{"formula": "Bi(0001)/ZrO2-terminated BaZrO3(001) stack", "xc": "r2SCAN+rVV10 with HSE06 band edges", "barrier height ΦBn [eV]": 2.65}
{"formula": "NiGe contact on AlGaAs2(001)", "xc": "r2SCAN with HSE06 band edges", "remark": "this method failed a lab check: a barrier's change between two contacts on one III–V crystal; this method failed a lab check: a barrier's change between two nitrides or other such compounds on Si or Ge", "barrier height ΦBn [eV]": 0.881, "barrier height ΦBp [eV]": 0.858}
{"formula": "Rh(001)/BaO-terminated BaSnO3(001) stack", "xc": "r2SCAN+rVV10 with HSE06 band edges", "barrier height ΦBn [eV]": -0.148}
{"formula": "RuO2(100) [P42/mnm] deposited on BiI3(01-12) [R-3]", "xc": "r2SCAN+rVV10 with HSE06 band edges", "remark": "this method failed a lab check: a barrier's change between two metals on one substrate", "barrier height ΦBn [eV]": 0.855, "barrier height ΦBp [eV]": 1.15}
{"formula": "Tm contact on SiGe(110)", "xc": "r2SCAN with HSE06 band edges", "remark": "4f levels left out", "barrier height ΦBn [eV]": 0.488, "barrier height ΦBp [eV]": 0.547}
{"formula": "Sc contact on AlAs(001)", "xc": "r2SCAN with HSE06 band edges", "remark": "this method failed a lab check: a barrier's change between two contacts on one III–V crystal; this method failed a lab check: a barrier's change between two nitrides or other such compounds on Si or Ge", "barrier height ΦBn [eV]": 0.442, "barrier height ΦBp [eV]": 1.55}
{"formula": "AgMg(110)/Li-terminated LiAlO2(101) stack", "xc": "r2SCAN+rVV10 with HSE06 band edges", "barrier height ΦBn [eV]": 2.39}
{"formula": "Mo(100)/ML SnSe", "xc": "r2SCAN+rVV10 with HSE06 band edges", "remark": "the sheet didn't stay whole; this method failed a lab check: a barrier's change between two contacts, against spectra", "barrier height ΦBn [eV]": 0.554, "barrier height ΦBp [eV]": 0.991}
{"formula": "Fm-3m Al(100) on P42/mnm FeGa3(001)", "xc": "r2SCAN+rVV10 with HSE06 band edges", "remark": "this method failed a lab check: a barrier's change between two metals on one substrate", "barrier height ΦBn [eV]": 0.396, "barrier height ΦBp [eV]": 0.525}
{"formula": "Bi3Se4(0001) [R-3m] deposited on ZnS(10-10) [P63mc] [4H polytype], coincidence cell 3", "xc": "r2SCAN+rVV10 with HSE06 band edges", "remark": "this method failed a lab check: a barrier's change between two metals on one substrate", "barrier height ΦBn [eV]": 2.50, "barrier height ΦBp [eV]": 0.939}
{"formula": "YSi2(001) [I41/amd] deposited on MoS2(0001) [R3m]", "xc": "r2SCAN+rVV10 with HSE06 band edges", "remark": "this method failed a lab check: a barrier's change between two metals on one substrate", "barrier height ΦBn [eV]": 0.353, "barrier height ΦBp [eV]": 1.06}
{"formula": "CoPt(101) [P4/mmm] deposited on SrCaSn(100) [Pnma]", "xc": "r2SCAN+rVV10 with HSE06 band edges", "remark": "this method failed a lab check: a barrier's change between two metals on one substrate", "barrier height ΦBn [eV]": 0.178, "barrier height ΦBp [eV]": 0.442}
{"formula": "ScSb(100) [Fm-3m] deposited on BaWO4(001) [I41/a]", "xc": "r2SCAN+rVV10 with HSE06 band edges", "remark": "this method failed a lab check: a barrier's change between two metals on one substrate", "barrier height ΦBn [eV]": 1.33, "barrier height ΦBp [eV]": 4.89}
{"formula": "Cu(110) [Fm-3m] deposited on AlF3(01-12) [R-3c]", "xc": "r2SCAN+rVV10 with HSE06 band edges", "remark": "this method failed a lab check: a barrier's change between two metals on one substrate", "barrier height ΦBn [eV]": 2.01, "barrier height ΦBp [eV]": 8.74}
{"formula": "Zr3AlN(021) [Cmcm] deposited on Mg2V2O7(001) [P-1]", "xc": "r2SCAN+rVV10 with HSE06 band edges", "remark": "this method failed a lab check: a barrier's change between two metals on one substrate", "barrier height ΦBn [eV]": 0.360, "barrier height ΦBp [eV]": 3.86}
{"formula": "Gd3Si5 contact on AlGaAs2(001)", "xc": "r2SCAN with HSE06 band edges", "remark": "this method failed a lab check: a barrier's change between two contacts on one III–V crystal; this method failed a lab check: a barrier's change between two nitrides or other such compounds on Si or Ge; 4f levels left out", "barrier height ΦBn [eV]": 0.413, "barrier height ΦBp [eV]": 1.33}
{"formula": "Al(111) [Fm-3m] deposited on Ga3PO7(11-20) [R3m]", "xc": "r2SCAN+rVV10 with HSE06 band edges", "remark": "this method failed a lab check: a barrier's change between two metals on one substrate", "barrier height ΦBn [eV]": 1.05, "barrier height ΦBp [eV]": 4.41}
{"formula": "Ni3Sn4(100) [C2/m] deposited on HfSiO4(101) [I41/amd], coincidence cell 2", "xc": "r2SCAN+rVV10 with HSE06 band edges", "remark": "this method failed a lab check: a barrier's change between two metals on one substrate", "barrier height ΦBn [eV]": 3.67, "barrier height ΦBp [eV]": 3.62}
{"formula": "Ti2AlC(0001) [P63/mmc] deposited on Ca2Sn(100) [Pnma]", "xc": "r2SCAN+rVV10 with HSE06 band edges", "remark": "this method failed a lab check: a barrier's change between two metals on one substrate", "barrier height ΦBn [eV]": -0.0537, "barrier height ΦBp [eV]": 0.433}
{"formula": "Ru(11-20)/ML GaSe", "xc": "r2SCAN+rVV10 with HSE06 band edges", "remark": "the sheet didn't stay whole; this method failed a lab check: a barrier's change between two contacts, against spectra", "barrier height ΦBn [eV]": 1.00, "barrier height ΦBp [eV]": 1.98}
{"formula": "Ta5Si3(110) [I4/mcm] deposited on CuInTe2(110) [I-42d]", "xc": "r2SCAN+rVV10 with HSE06 band edges", "remark": "this method failed a lab check: a barrier's change between two metals on one substrate", "barrier height ΦBn [eV]": 0.850, "barrier height ΦBp [eV]": -0.0184}
{"formula": "NbSi2 contact on BAs(001)", "xc": "r2SCAN with HSE06 band edges", "remark": "this method failed a lab check: a barrier's change between two contacts on one III–V crystal; this method failed a lab check: a barrier's change between two nitrides or other such compounds on Si or Ge", "barrier height ΦBn [eV]": 1.40, "barrier height ΦBp [eV]": 0.356}
{"formula": "monolayer ZrS3 on Pb(111)", "xc": "r2SCAN+rVV10 with HSE06 band edges", "remark": "this method failed a lab check: a barrier's change between two contacts, against spectra", "barrier height ΦBn [eV]": 0.0637, "barrier height ΦBp [eV]": 1.96}
{"formula": "Fe(110)/CaWO4(001) stack", "xc": "r2SCAN+rVV10 with HSE06 band edges", "barrier height ΦBn [eV]": 1.25}